Compound, Symmetry, Case, Method, Remark, Result
K2NiF4-type dicalcium silicate, "I4/mmm, tetragonal", -, DFT-PBEsol, -, calculated VBM–CBM gap 4.26 eV
orthorhombic Ti3NbSi2, "Cmme, orthorhombic", -, PET-OMat-S (machine-learned potential), -, transverse acoustic velocity v_T in polycrystalline form 4.252 km/s; elastic Debye temperature θ_D 559.2 K
orthorhombic Rb2TaNbO6, "Imm2, orthorhombic", -, DD-r2SCANH, -, calculated lowest direct bandgap 4.474 eV
BaYLiSe3, P21/m, -, DFT-r2SCAN, -, m_e* 0.45 m₀
cubic Sr2ScBiO6, "Fm-3m, cubic", -, SevenNet-0 (machine-learned potential), -, volume per atom 14.6 Å3/atom
trigonal Ga3Se2S, "P3m1, trigonal", -1.5% (0001) biaxial strain, MS2, -, orientationally averaged effective hole mass (harmonic average) 0.460 m₀
LuInS3, Cmc21, -, DFT (LDA), -, volume per atom 23.5 Å3/atom
orthorhombic Mn2CoSn3, "Cmmm, orthorhombic", -, WC, -, density of states within about 0.2 eV of the Fermi energy 0.697 states/eV per atom; electron spin polarization in an energy window around E_F -51.79 %; max. atomic spin moment m_s 2.188 μB
monoclinic Ag2HgSnS2Se2, "Cm, monoclinic", -, DFT-r2SCAN, -, volumetric mass density 5.958 g/cm^3; average nearest-neighbor distance ⟨d_NN⟩ 2.508 Å; cell parameter a 12.12 Å; lattice parameter b 8.341 Å; c lattice constant 8.346 Å; angle β between the conventional lattice vectors a and c 90.19 degrees
orthorhombic Al5As3Se3, "Pmm2, orthorhombic", at 1 GPa, SevenNet-0 (machine-learned potential), -, volume per atom 24.1 Å3/atom
monoclinic FeSeO, "P21/c, monoclinic", at 5 GPa, DFT-HSE06, -, calculated VBM–CBM gap 2.97 eV
tetragonal Ba2Fe2OSe2H2, "I4/mmm, tetragonal", -, DFT-r2SCAN, -, volume per atom 19.0 Å3/atom
orthorhombic FeMnNi3, "Cmcm, orthorhombic", at 5 GPa, DFT-r2SCAN, -, cell parameter a 3.316 Å; lattice parameter b 18.43 Å; c lattice constant 3.683 Å; volumetric mass density 8.466 g/cm^3; average nearest-neighbor distance ⟨d_NN⟩ 2.430 Å; shortest Mn nearest-neighbour distance 2.478 Å
orthorhombic Ag12CuAu, "Cmmm, orthorhombic", -, DFT-PBEsol, -, volume per atom 16.3 Å3/atom
tetragonal Pb5SnSe3S3, "P4/mmm, tetragonal", -, DFT-r2SCAN, -, ΔH_f -0.63 eV atom⁻¹
hexagonal Mg3Y3Au2Cu, "P-62m, hexagonal", -2.4% (11-20) biaxial strain, DFT-r2SCAN, -, volume per atom 21.7 Å3/atom
cubic Rb2MgMnF6, "Fm-3m, cubic", ferromagnetic, DFT-PBEsol, doubtful, orientationally averaged effective hole mass (harmonic average) 6.419 m₀
trigonal SnGeS3, "P-31m, trigonal", -, r2SCAN+rVV10, -, ΔH_f -0.41 eV atom⁻¹
rhombohedral NaHg, "R-3m, rhombohedral", at 4 GPa, PET-OMat-S (machine-learned potential), -, H − H(Pmma) 90.42 meV/atom
Li2AgAuAs4, P1, -, PET-MAD-S 1.6 (machine-learned potential), -, volume per atom 20.7 Å3/atom
FrK2AgAu2Bi2, C2/m, -, DFT-PBEsol, -, m_e* 0.16 m₀
cubic perovskite strontium titanate, -, shear strain of +3% between the [001] and [110] directions, rigid-ion Morse (force field), -, strain energy E_s 4.270 meV/atom; τ 3.779 GPa
IrF3, R-3c, -, WC, doubtful, m_e* 8.68 m₀
trigonal HgCd3S3Te, "P3m1, trigonal", -, MACE-MPA-0 (machine-learned potential), -, bulk modulus B 42 GPa